{"formula": "CH3C(CH2)CH3* → CH3C(CH)CH3* + H* on the Al-terminated Al3Ti(110) surface", "xc": "optB88-vdW//rev-vdW-DF2", "remark": "the same calculation in rev-vdW-DF2 missed its lab check; the surface itself rearranges", "intrinsic activation energy of the surface step, from the adsorbed reactant [eV]": 1.14, "energy of the activated complex relative to the reactant in the gas phase [eV]": 0.56}
{"formula": "reaction Al(CH3CH(CH2)CH3)2(Cp)* → Al(CH3CH(CH2)CH3)2* + (Cp)* on Al-terminated Al3Ta(110)", "xc": "optB88-vdW//rev-vdW-DF2", "remark": "the same calculation in rev-vdW-DF2 missed its lab check; the barrier may be too low, as DFT didn't follow the whole path", "intrinsic activation energy of the surface step, from the adsorbed reactant [eV]": 0.15, "energy of the activated complex relative to the reactant in the gas phase [eV]": -0.99}
{"formula": "reaction H2* → 2 H* on Ru(0001) precovered with 2.0 tmm per nm²", "case": "1.02 nm² cell, tmm: trimethylenemethane", "xc": "optB88-vdW//rev-vdW-DF2", "remark": "the same calculation in rev-vdW-DF2 missed its lab check on clean surfaces' barriers", "intrinsic activation energy of the surface step, from the adsorbed reactant [eV]": 0.01, "E_a of the reverse step, with the products adsorbed apart as the reference [eV]": 0.78, "energy of the activated complex relative to the reactant in the gas phase [eV]": -0.34, "transition-state destabilisation relative to the clean surface, both energies referenced to the gas (positive = less stable) [eV]": 0.05}
{"formula": "the reaction cyclo[CCCHCHCH]* → CCHCHCHC* on Si-terminated C49-TiSi2(021) (axes a < c < b)", "xc": "optB88-vdW//rev-vdW-DF2", "remark": "the same calculation in rev-vdW-DF2 missed its lab check; a much lower path may exist", "intrinsic activation energy of the surface step, from the adsorbed reactant [eV]": 1.40}